Simulation summary

Crystal	Space group	Theory	Formation enthalpy [eV per atom]
YOI	P4/nmm	r²SCAN+rVV10	-3.05
Zr₂MoC₃	P3̄m1	DFT (r2SCAN)	-0.65